| compound | symmetry | case | method | remark | e²qQ/h (⁹¹Zr) [MHz] |
|---|---|---|---|---|---|
| monoclinic ZrO2 | P21/c | Ru on Zr's site, charge 0, spin 1, about C1 symmetry, nucleus: Zr with 7 O at 2.05 to 2.26 Å, 3.17 Å from the atom with the most spin | DD-PBE0 on HSE06 geometries | not checked against measurements | -22.4 |